Calculations on the reaction Si3H8* → SiH3SiHSiH3* + H* on Si-terminated MnP-type RhSi(011) (axes b < a < c) precovered with 4.4 PF3 per nm² (1.58 nm² of surface per periodic cell) with rev-vdW-DF2 (remark: this method missed its lab check on clean surfaces' barriers) yield an energy of the transition state relative to the gas-phase reactant of 0.13 eV. Calculations on the etch step (*O)3Si(OCH3) + HF(g) + H2O(g) → (*O)3SiF + CH3OH(g) + H2O(g) (HF replacing OCH3, with H2O as the proton's relay) on α-cristobalite SiO₂ (101) slab, OCH₃ coverage 4.9 nm⁻² (computational cell spanning 1.63 nm² in the surface plane) with r2SCAN+rVV10 yield a highest occupied level of the slab (before the step, relative to vacuum) of -6.72 eV, a lowest unoccupied level of the slab (before the step, relative to vacuum) of -0.48 eV, a highest occupied level of the slab (after the step, with any gaseous product gone, relative to vacuum) of -6.76 eV and a lowest unoccupied level of the slab (after the step, with any gaseous product gone, relative to vacuum) of -0.56 eV. With r2SCAN+rVV10//rev-vdW-DF2, we obtain for SiH₂I₂(a) → SiH₂I(a) + I(a) on Si-terminated Mo₃Si(110) predosed to a coverage of 7.4 Br atoms/nm² (1.35 nm² of surface per periodic cell) (remark: the same calculation in rev-vdW-DF2 missed its lab check on clean surfaces' barriers; the layer rearranges into a higher form than its reference, and a lower one may exist) an activation barrier from the adsorbed reactant of 1.83 eV and a reverse activation barrier from the separately adsorbed products of 0.84 eV. With r2SCAN+rVV10, we obtain for a rutile TiO₂ supercell of 16 formula units containing 1 titanium vacancy and 4 V substituting for Ti (most stable ordering identified (C2), optimized at zero stress, undistorted rutile axes labeled so that a ≤ b) (remark: not checked against measurements; functionals disagree on how polar it is; undoped rutile TiO2 comes out much too soft; includes local shifts around the defects) a mean polar displacement of Ti along a of 0.013 Å, a mean polar displacement of Ti along b of 0.013 Å and a mean polar displacement of Ti along c of 0.000 Å. Calculations on In(OH)₂(H₂O)–SbH₂ + H₃O⁺(aq) (In–Sb acid hydrolysis, InSb cluster model) (hydrolytic pathway, 1 M etchant, 3 added explicit waters) with ωB97M-V/SMD//B3LYP-D4 (remark: this method missed its lab check; includes the metal's uptake of water; the metal may hold too few waters) yield an electronic energy of the reactant complex relative to the separated reactants of -109.0 kJ/mol, an electronic energy of the intermediate relative to the separated reactants (with the bond whole and no new group other than water on the metal) of -37.6 kJ/mol, an electronic energy of the second transition state relative to the separated reactants (In-Sb breaks) of -25.1 kJ/mol and an electronic energy of the product complex relative to the separated reactants of -42.6 kJ/mol. Calculations on an O atom (bonded to 1 Ga and 3 Zn at 1.87 to 2.15 Å) in amorphous Ga-Zn oxide (Ga:Zn = 1:5) (defect-free, quenched sample 5) with LAK on r2SCAN geometries (remark: such values missed their lab check; a learned potential made the glass) yield a quadrupole coupling C_Q of ¹⁷O of 2.88 MHz. With HSE06, we obtain for an oxygen self-interstitial (Oᵢ) in HfO₂ (Pca2₁) (total magnetic moment 1 μB for q = -1 and 0 μB for q = -2) (remark: one charge is never the lowest (negative U); such energies were too low in their lab check) a vertical emission energy if radiative (electron capture at charge -1) of 2.39 eV, a vertical photoionization energy (electron release from charge -2) of 5.70 eV, a vertical emission energy if radiative (hole capture at charge -2) of 0.39 eV and a vertical photoionization energy (hole release from charge -1) of 3.70 eV. With r2SCAN, we obtain for germanium replacing phosphorus (GeP) in MoP (P6̄m2) (remark: not checked against measurements) a solution energy (against bulk Ge and bulk P) of 1.34 eV. Calculations on an unsupported 6-cation-layer (010) slab cleaved from ferroelectric o-HfO₂ (Pca21) (polar axis c, 2×1 cell, bare, doped with 2 La for Hf and 1 O vacancy per 53 Å² cell, dopants in the outermost cation layer at the face with the higher vacuum level before doping) with r2SCAN+rVV10 (remark: not checked against measurements; includes a lasting rearrangement of the host) yield a mean change on doping in the bond vectors of cation layer 1 (counted from the face with the higher vacuum level before doping) of 0.87 Å, a mean change on doping in the bond vectors of cation layer 2 (counted from the face with the higher vacuum level before doping) of 0.15 Å, a mean change on doping in the bond vectors of cation layer 3 (counted from the face with the higher vacuum level before doping) of 0.04 Å, a mean change on doping in the bond vectors of cation layer 4 (counted from the face with the higher vacuum level before doping) of 0.02 Å, a mean change on doping in the bond vectors of cation layer 5 (counted from the face with the higher vacuum level before doping) of 0.01 Å and a mean change on doping in the bond vectors of cation layer 6 (counted from the face with the higher vacuum level before doping) of 0.00 Å. With PBEsol ΔSCF on HSE06 geometries, we obtain for an O atom (bonded to 2 Si at 1.62 to 1.66 Å with an angle of 130°; 3.3 Å from the defect's centre; 0.8 Å into the amorphous SiO2 from the interface) at a Si dangling bond (backed by three Si) (charge 0; spin moment 1 μB; 0.9 Å into the Si from the interface) in a stack of SiO₂-on-Si(001) system compressed by 1.5% along both in-plane axes (remark: atoms' shifts narrowly missed their lab check; one small model of the interface) an initial-state part of the O 1s shift (relative to the mean line inside the amorphous SiO2 without the defect) of -0.06 eV and a final-state (screening) part of the O 1s shift (relative to the mean line inside the amorphous SiO2 without the defect) of -1.09 eV. Calculations on chlorine diffusion along the Σ11 (113)[11̄0] symmetric tilt grain boundary in face-centered cubic copper with PBEsol (remark: the same calculation in r2SCAN missed its lab check) yield an activation energy including any defect formation (along [1-10]) of 1.26 eV, an activation energy including any defect formation (along [33-2]) of 1.57 eV, an activation energy in the easiest direction minus the bulk's of -0.33 eV and an activation energy in the easiest direction minus the bulk's, plus the segregation energy of -0.79 eV. Calculations on dicobalt hexacarbonyl tert-butylacetylene adsorbed on hydroxylated rutile SnO2(110), with 4.7 terminal OH and 4.7 bridging OH per nm² (coverage 0.78 per nm², intact) with r2SCAN+rVV10 yield a deformation energy of the surface of 0.02 eV, a deformation energy of the adsorbate of 0.01 eV, an interaction energy of the deformed adsorbate and surface of -0.94 eV and a nonlocal dispersion term of the adsorption energy of -0.69 eV. With r2SCAN, we obtain for interstitial-type H defect near the interface of an orthorhombic HfO₂(100) layer on non-crystalline SiO₂ (6.4 Å into the amorphous SiO2 from interface 1, bonded to 1 O at charge +1, bonded to 1 Si at charge -1, Fermi level at the VBM of orthorhombic HfO2, against H2 molecules) (remark: one site in one model; its depth differs with its charge; not checked against measurements) a formation energy (charge -1) of 5.13 eV. Calculations on (Mg, Nb) co-doped monoclinic ZrO₂ (P21/c) with 6.25% Mg and 12.5% Nb on the cation sites (fully relaxed Zr₂₆Nb₄Mg₂O₆₄ supercell, one special quasi-random structure) with HSE06 on r2SCAN+rVV10 geometries (remark: not checked against measurements) yield an energy relative to the polar Pca21 phase of -72.2 meV per formula unit. With HSE06 on r2SCAN+rVV10 geometries, we obtain for Mg/Sn co-doped rocksalt GaN with 16.7% Mg and 16.7% Sn on the cation sites (fully relaxed Ga₃₂Mg₈Sn₈N₄₈ supercell, one special quasi-random structure) (remark: this method missed its lab check) a calculated band gap (counting any defect levels) of 2.15 eV. Calculations on an adsorbed Au monomer at a type-B step (triangular microfacet) on Mg(0001) with PBEsol (remark: the adatom is metastable, as it's lower once it enters or rearranges the surface) yield an energy at the step's foot relative to the terrace of -0.850 eV. With r2SCAN, we obtain for an unsupported Ø 0.94 nm nanowire with [100] axial orientation, made of AlCu₃ (Pmmn) (transport along the wire at 300 K, repeat unit Al₆Cu₁₈ (24 atoms), axes chosen so that a is shorter than b) (remark: not checked against measurements) a ballistic conductance (Fermi level shifted by -0.2 eV) of 6.88 G₀, a ballistic conductance (Fermi level shifted by -0.1 eV) of 8.71 G₀, a ballistic conductance (Fermi level shifted by +0.1 eV) of 8.04 G₀ and a ballistic conductance (Fermi level shifted by +0.2 eV) of 7.70 G₀. With r2SCAN, we obtain for palladium diffusion via vacancies in C₂SiTi₃ (P6₃/mmc) (replacing silicon, with a silicon-site vacancy as its partner) a Bader charge of Pd (at the transition state) of -1.22 e, a magnetic moment of Pd (at the transition state) of 0 μB, a relaxation volume (at the transition state) of 7.1 Å³, a shortest Pd-Si distance (at the transition state) of 2.67 Å and a shortest Pd-Ti distance (at the transition state) of 2.71 Å. Calculations on an O atom (bonded to 2 In and 2 Ga at 1.91 to 2.48 Å) in amorphous In-Ga oxide (In:Ga = 1:2) (defect-free, quenched sample 4) with LAK on r2SCAN geometries (remark: such values missed their lab check; a learned potential made the glass) yield a quadrupole coupling C_Q of ¹⁷O of 3.20 MHz. With HSE06 on r2SCAN geometries, we obtain for an In atom (bonded to 5 O; 3.51 Å from the defect) at an O vacancy holding one H (charge +1; as H on metal; the missing O was bonded to 3 In and 1 Ga; nearest metals Ga at 1.8 Å, In at 2.2 Å, In at 2.3 Å, In at 2.8 Å and Ga at 3.4 Å) in amorphous In-Ga oxide (In:Ga = 3:1) (remark: such values missed their lab check, which had only other elements; a learned potential made the glass) a quadrupole coupling C_Q of ¹¹⁵In of 180 MHz. With PW6B95-D3(BJ)//ωB97X-D3(BJ), we obtain for the gas-phase oxidative addition Ir(EtCp)(CO) + H2O → IrH(EtCp)(OH)(CO) (remark: the same calculation in ωB97M-V missed its lab check on transition metals' reaction enthalpies; strong spin-orbit coupling is left out) a reaction enthalpy at 298 K of -131.2 kJ/mol. Calculations on an O atom (bonded to 1 Ga and 3 Zn at 1.94 to 2.01 Å) in amorphous GaZnO_x (Ga/Zn = 1/1) (defect-free, melt-quenched sample 7) with r2SCAN with semicore states (remark: such values missed their lab check; a learned potential made the glass) yield a quadrupole coupling C_Q of ¹⁷O of -2.57 MHz. With harmonic transition-state theory on r2SCAN+rVV10//rev-vdW-DF2, we obtain for the reaction CH3CH2OH* → CH3CHOH* + H* on Ir(111) precovered with 1.9 hfac per nm² (1.61 nm² cell, hfac: hexafluoroacetylacetonate) (remark: the same calculation in rev-vdW-DF2 missed its lab check on clean surfaces' barriers; the barrier may be too high, as the path starts above the reactants' lowest state) a log10 of the forward rate constant in s⁻¹ (200 °C) of 3.1, a log10 of the forward rate constant in s⁻¹ (300 °C) of 4.9, a log10 of the forward rate constant in s⁻¹ (400 °C) of 6.2 and a log10 of the backward rate constant in s⁻¹ (300 °C, per site at unit coverages) of 4.4. With HSE06//r2SCAN+rVV10, we obtain for the removal of one surface atom as SiCl3(g) on Si(111)-(2×2) with adatoms and rest atoms and 5.9 HCl nm⁻² adsorbed on the initially clean surface (simulation cell with a 1.53 nm² cross-section parallel to the surface) (remark: not checked against measurements; a rebuilt layer, which a real surface needn't reach; an upper bound) a removal energy (at the easiest site found, with any ligands taken from the surface) of 2.67 eV. Calculations on an In atom (bonded to 6 O; 2.88 Å from the defect) at an O vacancy (charge +2; the missing O was bonded to 2 In and 2 Ga; nearest metals Ga at 1.7 Å, Ga at 2.2 Å, In at 2.5 Å, In at 2.9 Å and Ga at 3.1 Å) in amorphous In-Ga oxide (In:Ga = 1:5) with HSE06 on r2SCAN geometries (remark: such values missed their lab check, which had only other elements; a learned potential made the glass; includes a lasting rearrangement of the glass) yield a quadrupole coupling C_Q of ¹¹⁵In of -138 MHz. With rev-vdW-DF2, we obtain for the reaction SiH3CH3* → CH3* + SiH3* on Si-terminated PtSi(011) (axes b < a < c) precovered with 4.4 PF3 per nm² (1.58 nm² of surface per periodic cell) (remark: this method missed its lab check on clean surfaces' barriers; counts from the reactant's rearranged layer; the search may have missed a lower arrangement of the layer) an energy of the transition state relative to the gas-phase reactant of 0.92 eV and an energy of the transition state less that on the clean surface, both relative to the gas of -0.01 eV. With ωB97X-D3(BJ), we obtain for the transition state of the gas-phase ligand exchange Pt(MeCp)(CH3)3 + Al(C2H5)3 → Pt(C2H5)(MeCp)(CH3)2 + Al(C2H5)2(CH3) (step 2 of the 2-step singlet mechanism) a Pt-C distance (bond that the reaction breaks) of 2.90 Å, a Pt-C Mayer bond order (bond that the reaction breaks) of 0.18, a Al-C distance (bond that the reaction breaks) of 2.42 Å, a Al-C Mayer bond order (bond that the reaction breaks) of 0.28, a Pt-C distance (bond that the reaction forms) of 2.13 Å and a Pt-C Mayer bond order (bond that the reaction forms) of 0.74. With r2SCAN, we obtain for tin diffusion via vacancies in CW₂ (P3̄1m) (replacing tungsten, with a tungsten-site vacancy as its partner) (remark: not checked against measurements; the host rearranges differently round the pair and the lone vacancy) a solute-vacancy binding energy (positive if they attract) of 1.44 eV. With r2SCAN+rVV10, we obtain for an orthorhombic (Pca2_1) HfO₂(001) ferroelectric capacitor with Mo(110) electrodes at zero bias (8 cation planes thick, bcc Mo strained to fit the film, abrupt single-domain model, polarization counted from cubic fluorite, with 1/2 H added for each outermost cation at its top interface, polarized toward the top interface) (remark: the same calculation in HSE06 missed its lab check) an electron barrier (interface that the polarization points away from) of 1.93 eV, an electron barrier (interface that the polarization points toward) of 2.25 eV, a hole barrier (interface that the polarization points away from) of 3.04 eV and a hole barrier (interface that the polarization points toward) of 2.72 eV. With PW6B95-D3(BJ)//ωB97X-D3(BJ), we obtain for an intermediate of the gas-phase ligand exchange Ir(acac)(cod) + Al(CH3)2Cl → Ir(cod)Cl + Al(acac)(CH3)2 (singlet, with both the old and the new bonds; acac: acetylacetonate, cod: 1,5-cyclooctadiene) (remark: not checked against measurements) an enthalpy at 298 K relative to the separated reactants of -92.8 kJ/mol. Calculations on wurtzite GaN with Sr on 16.7% of the cation sites and Sn on 16.7% of the cation sites (stress-free, one quasi-random Ga32Sr8Sn8N48 cell) with r2SCAN+rVV10 yield a mean Bader charge of Ga of 1.62 e, a mean Bader charge of Sr of 1.45 e, a mean Bader charge of Sn of 1.98 e and a mean Bader charge of N of -1.66 e. With r2SCAN, we obtain for interstitial helium (Heᵢ) diffusion in NiSi₂ (Fm3̄m) (kick-out path (He onto the Si site, Si ejected), highest saddle for diffusion in 3D, He bonded to 4 Si and 3 Ni, with off-lattice host Si) a shortest He-Si distance of 2.22 Å, a shortest He-Ni distance of 2.24 Å, a distance of He from the nearest ideal Si site (a vacated one) of 0.97 Å and a length of He's hop of 2.24 Å.